Computed values

InGaAs2 (space group P3m1) by DFT (PBEsol) → bulk modulus B 60 GPa
SrBaHf2O6 (space group P4/mmm), on the lattice of SrPbHf2O6 by DFT (PBEsol) → bulk modulus B 188 GPa
InBi (space group F-43m) by DFT (PBEsol) → bulk modulus B 36 GPa
Pt2Zn3 (space group P6_3/mmc) by DFT (r2SCAN) → bulk modulus B 123 GPa
Cd2PI (space group R3m) by PET-OMat-S+D3(BJ) (machine-learned potential) → bulk modulus B 29 GPa
Cd2Hg2SeTe3 (space group Cm) by Stillinger-Weber (force field) → bulk modulus B 45 GPa
CdI2-type HfSe2 by optB88-vdW → bulk modulus B 38 GPa
RhIr3O8 (space group Cmmm) by MACE-MPA-0 (machine-learned potential) → bulk modulus B 240 GPa
Zr2HfCN2 (space group I4/mmm) by DFT (PBEsol) → bulk modulus B 264 GPa
CaMgPt3O8 (space group R3m) by SevenNet-0 (machine-learned potential) → bulk modulus B 117 GPa
L12 NiAu3 by PET-OMat-S (machine-learned potential) → bulk modulus B 147 GPa
GaAl2As3 (space group Cc) by PET-OMAD-S (machine-learned potential) → bulk modulus B 66 GPa
GaAs (space group P6_3/mmc) by DFT (LDA) → bulk modulus B 84 GPa [lab value: GaAs (F-43m): bulk modulus 75.5 GPa (300 K, adiabatic)]
HfTa2NbN4 (space group Cmmm) by PET-MAD-S 1.6 (machine-learned potential) → bulk modulus B 260 GPa
PbSrNb2O6 (space group P4/mmm) by MACE-MPA-0 (machine-learned potential) → bulk modulus B 172 GPa
AsBiO4 (space group Cmcm) by CHGNet 0.3.0 (machine-learned potential) → bulk modulus B 43 GPa